Calculated properties

Q: What does MACE-MPA-0 (machine-learned potential) give for NbCoAl [Pnma, No. 62]?
A: The min. optical phonon freq. at Γ (imag. as negative) is 78.06 cm^-1.

Q: What does HSE give for a TlI₃(010) slab [Pnma, No. 62] (15.5 Å film)?
A: The CBM depth below vacuum is 4.11 eV.